Computed values

formula  space group  theory  result
RuGa3  P42/mnm  r2SCAN  mean Bader atomic volume of ruthenium 19.1 Å^3; mean Bader atomic volume of gallium 17.0 Å^3
Ag3InAl  P21/c  r2SCAN  size of the Al NMR quadrupolar coupling C_Q 1.79 MHz; maximum aluminum nuclear quadrupole resonance (NQR) frequency 0.494 MHz
chalcopyrite zinc silicon nitride  -  r2SCAN  m*_DOS (electrons) 0.37 m_0; effective density of states in the conduction band at 300 K 5.5e+18 per cm³; CB1–CB2 separation 0.03 eV; hole effective mass m_p* 1.4 m_0; effective hole mass for density of states calculations 3.3 m_0; valence-band effective DOS at 300 K 1.5e+20 per cm³
Ba2Ca2Sb2O  I4/mmm  r²SCAN+rVV10  electron effective mass in the ab plane 0.15 m_0; effective electron mass in the c direction 1.1 m_0
MgAu4Al3  I4/mmm  r2SCAN  CIE 1976 lightness 92; redness (a*) 0.00; b* -1; metric chroma C*_ab 1
Pd3PtCu3  R-3  r2SCAN  bare conduction-electron plasma energy E_p 3.82 eV; minimum principal-axis bare plasma energy ħω_p,min 3.46 eV; quasi-static Q_LSPR (−ε_1/ε_2) at 633 nm 0.61; percentage of solar radiation absorbed by an opaque slab 31 %; visible light transmittance of a 10 nm film 24 %; spectral width of the hyperbolic regime 0.00 eV
Mg6Pt5Au  Cmmm  r2SCAN  bare conduction-electron plasma energy E_p 6.98 eV; minimum principal-axis bare plasma energy ħω_p,min 6.36 eV; lowest-energy plasmon 15.90 eV; quasi-static Q_LSPR (−ε_1/ε_2) at 633 nm 0.50; percentage of solar radiation absorbed by an opaque slab 29 %; visible light transmittance of a 10 nm film 26 %
C17H15NO4S  P-1  r²SCAN+rVV10  nitrogen 2p occupation number per atom 3.7; band center ε_2p − E_VBM of occupied N states -3.85 eV; sulfur 3p occupation number per atom 1.4; band center ε_3p − E_VBM of occupied S states -7.65 eV
Y12Ni6In  Im-3  r2SCAN  computed energy gap 0.0 eV
AgIn4GaSe8  P-42m  r²SCAN+rVV10  electric field gradient V_zz at Ag -0.90 ×10²¹ V/m²; EFG asymmetry parameter η at the Ag site 0.00; electric field gradient V_zz at In -7.48 ×10²¹ V/m²; EFG asymmetry parameter η at the In site 0.87; size of the In NMR quadrupolar coupling C_Q 140 MHz; maximum indium nuclear quadrupole resonance (NQR) frequency 21.8 MHz
Mn2ZnAl  P4/mmm  r2SCAN  mean Bader atomic volume of manganese 14.4 Å^3; mean Bader atomic volume of zinc 15.4 Å^3; mean Bader atomic volume of aluminum 12.2 Å^3
C15H11AgCl3N5O3  P-1  r²SCAN+rVV10  mean Bader atomic volume of silver 21.5 Å^3; mean Bader atomic volume of carbon 9.9 Å^3; mean Bader atomic volume of oxygen 15.2 Å^3; mean Bader atomic volume of nitrogen 11.0 Å^3; mean Bader atomic volume of hydrogen 5.6 Å^3; mean Bader atomic volume of chlorine 29.0 Å^3